DFT results

At the PBEsol+D3 level, PbGeO3 (Pm-3m) (+2% uniaxial strain along [001], other dimensions held) shows an energy difference ΔE with respect to the unstrained lattice of 3.835 meV atom⁻¹ and a uniaxial stress (+ tensile, − compressive) of 5.628 GPa. At the MACE-MPA-0 (machine-learned potential) level, In<sub>5</sub>AlP<sub>4</sub>As<sub>2</sub> (P3m1) (-1% biaxial strain in the (0001) plane) shows an energy difference ΔE with respect to the unstrained lattice of 2.269 meV atom⁻¹ and an average in-plane normal stress (+ tensile, − compressive) of -1.391 GPa. At the PBE+D3(BJ) level, TeSe (P3<sub>2</sub>21) (-1.6% biaxial strain in the (0001) plane) shows a unit-cell edge length a of 4.101 Å, a lattice parameter c of 11.26 Å, a mass density of 6.278 g/cc, an avg. NN distance r<sub>NN</sub> of 2.686 Å, a d<sub>min</sub>(Te–first shell) of 2.686 Å and a d<sub>max</sub> from Te to its first coordination shell of 2.686 Å. According to LAK, Ni<sub>3</sub>Fe (I4/mmm) has a calculated band gap of 0.00 eV. According to PBE+D3(BJ), PtTe<sub>2</sub> (P-3m1) has a C33 of 79.25 GPa and a C44 of 47.51 GPa. At the DFT-LDA level, HfCoNiSi<sub>2</sub> (I-4m2) (+1.5% biaxial strain in the (100) plane, other dimensions held) shows an average DOS within approximately ±0.2 eV of the Fermi level of 0.781 states/eV per atom and a max. atomic spin moment m<sub>s</sub> of 0.000 μB. According to DFT-LDA, SnCdO<sub>2</sub> (P4mm) has a calculated minimum direct band gap of 1.154 eV. According to GGA-PBEsol, HfZrNbN3 (I4mm) (+3% biaxial strain in the (001) plane) has an average DOS within approximately ±0.2 eV of the Fermi level of 0.392 states/eV per atom, an energy difference ΔE with respect to the unstrained lattice of 40.51 meV atom⁻¹ and an average in-plane normal stress (+ tensile, − compressive) of 18.26 GPa. According to GGA-PBE, Ni<sub>3</sub>Al<sub>4</sub> (C2/m) (-0.5% uniaxial strain along [001]) has a d<sub>max</sub> from Ni to its first coordination shell of 2.519 Å and an avg. transverse strain ε<sub>T</sub> of 0.268 %. According to r²SCAN, MgGeN<sub>2</sub> (P3m1) (+1.5% uniaxial strain along [0001]) has a minimum optical phonon frequency ω<sub>min</sub> at the Γ point (imaginary modes negative) of 164.3 cm-1. According to MS2, VAsCl (P3m1) has a magnetization M of 0.30 μB per atom. At the GGA-PBE level, ScGaAl<sub>2</sub>O<sub>6</sub> (R3) shows an atomic volume of 9.9 Å³/atom. At the GFN1-xTB (tight binding) level, InGaPAs (R3m) (+2.4% biaxial strain in the (0001) plane, other dimensions held) shows a minimum optical phonon frequency ω<sub>min</sub> at the Γ point (imaginary modes negative) of 43.14 cm-1. At the PET-OMAD-S (machine-learned potential) level, Sn<sub>2</sub>Si<sub>3</sub>CGe<sub>4</sub> (R3m) shows a formation energy of 0.38 eV atom⁻¹. At the PET-OMat-S (machine-learned potential) level, YNiGe<sub>3</sub> (Cmmm) shows an atomic volume of 18.2 Å³/atom. At the PET-OMat-S+D3(BJ) (machine-learned potential) level, HfPtSe4 (P2/m) (+3% biaxial strain in the (100) plane, other dimensions held) shows an energy difference ΔE with respect to the unstrained lattice of 16.88 meV atom⁻¹ and an average in-plane normal stress (+ tensile, − compressive) of 3.755 GPa.